Simulation summary

orthorhombic CrIr [Pmma, No. 51], (101) slab, spin polarisation off / r2SCAN meta-GGA / WF: 4.61 eV
orthorhombic Ca2LaPt [Pnma, No. 62], H interstitial (H_i) / DFT (PBE) / binding energy of a single interstitial H atom: 0.77 eV / relaxation volume of one H interstitial: -4.3 Å3 / Δμ_tot of the cell upon incorporation of a single H atom: 0.00 μB
Al24Ga12N36:(C–Si) / HSE06 with charge correction, and PBE+U band edges corrected to HSE06 / E_t − E_v: 0.7572 eV
tetragonal GaAlWO6 [P-42_1m, No. 113] / r2SCAN+rVV10 / density ρ: 7.01 g cm⁻³ / energy relative to the most stable decomposition products: 15 meV per atom / E_coh: 6.14 eV/atom
tetragonal HoIrSi3 [I4mm, No. 107], (101) slab / r2SCAN meta-GGA / surface energy per unit area: 1.37 J m⁻²
cubic Tl2SnCl6 [Fm-3m, No. 225] / r2SCAN+rVV10 / E_f: -1.31 eV/atom
hexagonal BaAuSi [P6_3/mmc, No. 194] / r2SCAN+rVV10 / V/N: 26.8 Å³ per atom
LiAc2TaO6 [R-3], neutral O vacancy, O-rich / r2SCAN meta-GGA / E_form: 6.76 eV